Formula  Space group  Case  Functional  Defect formation enthalpy ΔHf [eV]
Ba3N  P-31m, no. 162  neutral barium vacancy, supercell size: 24 atoms, chemical potential limit: Ba-rich  DFT (PBE)  0.77
WMoSe3Te  P3m1, no. 156  neutral selenium vacancy (site 2 of 3), 24-atom host supercell, chemical potentials taken from the elemental phases  PBE+D3(BJ)  3.45